DFT results

| compound | space group | case | functional | result |
|---|---|---|---|---|
| RuIr₆Ni | P4/mmm, no. 123 | - | PBEsol | lowest q = 0 optical phonon frequency ν_opt (minus sign if imaginary) 110.8 cm^-1 |
| GdSn3 | P4/mmm | -1.5% uniaxial strain along [110], other dimensions held | r2SCAN | electronic density of states near the Fermi level (within about 0.4 eV) 0.494 states/eV per atom; maximum spin magnetic moment on a single atom 7.179 μ_B; ΔE vs. the undeformed cell 1.870 meV atom⁻¹; σ (uniaxial, tension positive) -1.532 GPa |
| TiSnTaS₆ | R3, no. 146 | biaxially strained by +0.8% in the (0001) plane | HSE06+D3(BJ) | calculated band gap 0.00 eV |
| Hf₃AlP | Cmcm, no. 63 | - | PET-OMat-S (machine-learned potential) | heat of formation -0.65 eV per atom |
| Cu2Sn2Te3 | P21/c | - | HSE06 | electronic density of states near the Fermi level (within about 0.4 eV) 0.149 states/eV per atom |
| ordered Cd₀.₅Zn₀.₅Te | Pna2₁, no. 33 | -1.2% uniaxial strain parallel to [001] | BLYP+D3(BJ) | calculated smallest direct gap 0.987 eV |
| C₁₀H₁₄O₄Pt | P-1, no. 2 | - | rev-vdW-DF2 | calculated band gap 2.32 eV |
| Na2NiSnO4 | P2/m | spins up-up-down | PBEsol+U | net magnetic moment μ 0.08 Bohr magnetons per atom |